compound & space group & case & functional & result \\
\hline
RbMgNaTe2 & I-4m2 & - & PET-MAD-S 1.6 (machine-learned potential) & shear modulus (Hill average) 8.07 GPa; Young's modulus (Hill average) 21.03 GPa; elastic constant C11 41.59 GPa; elastic constant C12 8.55 GPa; elastic constant C13 7.70 GPa; elastic constant C33 30.40 GPa \\
monoclinic TeSe3O8 & Pm, monoclinic & under uniaxial strain of -1% in the [010] direction & r2SCAN+D3(BJ) & median energy of the optical transitions 7.094 eV; energy relative to the unstrained cell 0.718 meV/atom; uniaxial stress, positive in tension -1.427 GPa \\